{"formula": "an O vacancy near the interface of amorphous SiO2 on amorphous InGaZnO4", "case": "1.2 Å into the amorphous InGaZnO4 from interface 2, at a site bonded to 3 In", "xc": "HISS", "remark": "one site in one model; shallow levels aren't counted; includes a wider rearrangement of the stack; a lower structure may be missing", "equilibrium trap charge state with EF at Ev of a-InGaZnO₄ [e]": 2, "charge state of lowest formation energy at the conduction band minimum of amorphous InGaZnO₄ [e]": 0.00}
{"formula": "single oxygen vacancy flanked by 2 N that substitute for 2 O, near the interface of amorphous Al₂O₃ on amorphous InGaZnO₄", "case": "a-Al₂O₃ side of interface 1, d = 0.6 Å", "xc": "TASK", "remark": "one site in one model; shallow levels aren't counted; a nearby site is lower; a lower state of another sort isn't counted; the defect moves or rebonds away from this site; includes a wider rearrangement of the stack", "equilibrium trap charge state with EF at Ev of a-InGaZnO₄ [e]": 4, "charge state of lowest formation energy at the conduction band minimum of amorphous InGaZnO₄ [e]": 0.00}